{"compound": "reaction Ir(acac)(CO)2* → Ir(acac)(CO)* + CO* on Ir(111) precovered with 1.2 acac per nm²", "system": "1.61 nm² cell, acac: acetylacetonate", "method": "rev-vdW-DF2", "iridium-carbon distance in the activated complex (bond being broken) [Å]": 2.92, "magnitude of the TS imaginary frequency with the slab atoms held fixed [1/cm]": 170, "total net Bader charge of the adsorbed species in the TS geometry [e]": -0.31, "ZPE correction to the forward barrier [eV]": -0.03}
{"compound": "the reaction Ir(CH2CHCH2)* → Ir* + CH2CHCH2* on Si-terminated IrSi(011) (axes b < a < c)", "method": "rev-vdW-DF2", "remark": "the surface itself rearranges; the barrier may be far too high, as the path may not begin at the reactant's lowest pose", "iridium-carbon distance in the activated complex (bond being broken) [Å]": 3.21, "magnitude of the TS imaginary frequency with the slab atoms held fixed [1/cm]": 50, "total net Bader charge of the adsorbed species in the TS geometry [e]": -1.49, "ZPE correction to the forward barrier [eV]": -0.03}